DFT results

CrMnRh4Al2 (space group P4/mmm); SevenNet-l3i5 (machine-learned potential); volume per atom 14 Å^3/atom
Rb2N2F (space group C2/m); LDA; volume per atom 19 Å^3/atom